m-HfO2, pair made of a Cu interstitial defect and a La atom occupying a Hf lattice site, in its lowest form at each charge by DD-r2SCAN (remark: the supercell may bias an open shell's anisotropy; not checked against measurements) => lowest principal value of the force dipole tensor at defect charge q = +1, Fermi level at the top of the valence band (positive when it dilates the crystal) 21.2 eV, middle eigenvalue of the elastic dipole tensor, charge state +1, E_F at the valence band maximum (positive for lattice expansion) 24.2 eV, most positive principal value of the elastic dipole tensor for charge state +1, Fermi level pinned at the VBM (positive for an expansive defect) 36.6 eV